| formula | space group | system | method | result |
|---|---|---|---|---|
| RuCo$_2$PtAl$_4$ | - | (11-20) film, ~8 Å thick ({110} of the parent cubic lattice), outermost Al replaced by Si | HSE06 | net moment 0.32 μB per atom |
| hexagonal NiZn$_2$Al$_6$(10-10) | P-62m | 11.9 Å thin film | r²SCAN | work function 4.49 eV |